First-principles data

crystal; space group; system; functional; remark; γ_surf [J m-2]
IrCoNi2Al4 (100); I4mm; 4.0 Å film; HSE06; doubtful: it includes the strain energy of another functional's geometry; 2.09